Computed values

crystal	case	method	remark	projectile kinetic energy Ek at time 1.2 fs [eV]	projectile kinetic energy Ek at time 7.3 fs [eV]	projectile kinetic energy Ek at time 13.3 fs [eV]	projectile kinetic energy Ek at time 19.4 fs [eV]	projectile kinetic energy Ek at time 25.7 fs [eV]	projectile kinetic energy Ek at time 33.2 fs [eV]
bare monoclinic HfO2(-111)	one impact of a neutral 50 eV Kr atom, incident along the normal, aimed at a point 0.1 Å from the highest Hf atom, on a line that passes 1.69 Å from O at the top and 0.10 Å from Hf 0.9 Å below the top, slab at 0 K, depths below the host's highest atom, negative above it	r²SCAN molecular dynamics	one trajectory, not a mean	50.03	50.05	49.94	48.85	40.64	3.43